Calculated properties

formula & symmetry & system & functional & remark & specific surface energy [J/m2] \\
\hline
ScPdP & P-62m & (10-10) surface, 17.0 Å film & HISS & doubtful: it includes the strain energy of another functional's geometry & 1.81 \\